Simulation summary

Ir thermal ALD on Ir(211) with Ir(acac)(CO)$_{2}$ as the precursor and SiH$_{4}$ as the co-reactant, doses: 10 Pa for 2 s then 100 Pa for 10 s, with 5 s purges, acac: acetylacetonate by a mean-field microkinetic model on optB88-vdW//rev-vdW-DF2 (worse than guessing on published processes) (remark: this model missed its lab check; every site acts as a step edge in the model; the precursor already loosens a ligand as it lands; the model has no sink for the precursor's carbon, so any that stays limits growth; unlimited, CVD-like growth from an endless supply of gas, with solid SiC favoured) → net Ir growth per cycle at 300 °C 2.0 atoms/nm², net Ir growth per cycle at 400 °C 25 atoms/nm²
cubic GaAs, Va$_{As}$-C$_{As}$ complex, ground-state configuration in each charge state by r2SCAN → relaxation volume (charge state +2, electron reservoir at the VBM) -5.3 Å3, Ω$_{rel}$ for q = +2 with E$_{F}$ at the conduction-band minimum 30.1 Å3, lower bound over defect orientations of the formation energy change per unit tensile biaxial strain in the (001) plane, charge +2, Fermi level at VBM -4 meV/%, (dE_f/dε_∥)_max over orientations, (001) biaxial strain, tension positive, q = +2, E$_{F}$ = E$_{VBM}$ 44 meV/%, strain derivative of the defect formation energy for uniaxial stress along [110] (tensile strain positive), charge state +2, E$_{F}$ at the VBM, minimum over defect orientations -22 meV/%, max ∂E$_{form}$/∂ε for [110] uniaxial stress, tension positive, maximum taken over orientations, charge state q = +2, ε$_{F}$ = VBM 24 meV/%
TiN (space group Fm-3m), (001)[100] shear loading, all other σ$_{ij}$ = 0 by r2SCAN → energy increase ΔE relative to the unsheared crystal at 1.4% shear strain 1.1 meV atom⁻¹, energy increase ΔE relative to the unsheared crystal at 3.5% shear strain 6.6 meV atom⁻¹, energy increase ΔE relative to the unsheared crystal at 7% shear strain 26.1 meV atom⁻¹, energy increase ΔE relative to the unsheared crystal at 10.5% shear strain 58.1 meV atom⁻¹, energy increase ΔE relative to the unsheared crystal at 14% shear strain 102.2 meV atom⁻¹, energy increase ΔE relative to the unsheared crystal at 17.5% shear strain 157.9 meV atom⁻¹
gas-phase ion-pair formation e⁻ + C6H5Cl → C6H4Cl⁺ (SMILES Clc1[c]cccc1) + H⁻ + e⁻, parent molecule: chlorobenzene by B2GP-PLYP-D3(BJ)//ωB97X-D3(BJ) (remark: not checked against measurements) → minimum energy thermochemically required for the reaction at 0 K 12.96 eV
RhSi (space group Pnma), off-center H on Rh's site by PBEsol + defect scattering theory (remark: not checked against measurements; only the initial slope, as a whole at.% may add far less) → Tr(Δρ$_{0}$)/(3c) (c → 0) 152 μΩ cm per at.%
CoSi$_{2}$ (space group Fm-3m), C$_{Si}$ by PBEsol (remark: not checked against measurements; may not be converged with the cell's size) → defect formation energy relative to the lowest-energy C site at the Co-rich limit where a native defect becomes spontaneous 0.69 eV, defect formation energy relative to the lowest-energy C site at the Si-rich limit where a native defect becomes spontaneous 1.97 eV, formation energy relative to the most stable C site, at the midpoint of the chemical potential range 1.33 eV
amorphous SiO$_{2}$ with 4.1 OH/nm², inhibitor layer of 1-hexene (bound by BuCHCH2 + H* → C6H13*), cell footprint 1.45 nm² by rev-vdW-DF2//r2SCAN+rVV10 (remark: r2SCAN+rVV10 missed its lab check on layers' densities and losses; one patch of a glass that a learned potential made; the slab has a lower form; this layer may not form) → differential reaction energy per molecule between coverages of 0 and 0.7 nm⁻² -1.20 eV, differential reaction energy per molecule between coverages of 0.7 and 1.4 nm⁻² -1.01 eV, differential reaction energy per molecule between coverages of 1.4 and 2.1 nm⁻² -1.03 eV, differential reaction energy per molecule between coverages of 2.1 and 2.8 nm⁻² -0.90 eV, differential reaction energy per molecule between coverages of 2.8 and 3.4 nm⁻² -0.71 eV, differential reaction energy per molecule between coverages of 3.4 and 4.1 nm⁻² 0.00 eV
amorphous InGaO_x (In/Ga = 1/1), O atom (bonded to 1 In and 2 Ga; to 2 In and 1 Ga without the defect; 2.98 Å from the defect) at an O vacancy holding one H (charge +1; as H on metal; the missing O was bonded to 1 In and 2 Ga; nearest metals Ga at 1.8 Å, Ga at 2.2 Å, In at 2.5 Å, Ga at 2.8 Å and In at 3.6 Å) by r2SCAN (remark: not checked against measurements; a learned potential made the glass; without the cell's charged background, about 0.2 eV higher per unit of positive charge; with the core hole its sign may differ) → initial-state oxygen 1s core-electron binding energy minus its mean value in the film without defects -0.47 eV, defect-induced initial-state shift in the O 1s binding energy of the same atom 0.09 eV